Simulation summary

Au2In2Sb [P3m1], at 1 GPa
functional: PBEsol
density of states within about 0.2 eV of the Fermi level: 0.397 states/eV per atom

Ta₄Ir₃ [P6/mmm, #191]
functional: r2SCAN
density of states within about 0.2 eV of the Fermi level: 0.646 states/eV per atom

Lu5Se4O [I4/mmm]
functional: WC
density of states within about 0.2 eV of the Fermi level: 0.394 states/eV per atom

Rb₂CuPo₂ [Ibam, #72], (001) plane strained biaxially by +0.5%
functional: PBEsol
density of states within about 0.2 eV of the Fermi level: 0.850 states/eV per atom
energy relative to the unstrained cell: 0.157 meV/atom
mean in-plane stress, positive in tension: 0.165 GPa